DFT results

V2CuGe [Ama2]; RPA@r2SCAN; E_f: -0.04 eV atom⁻¹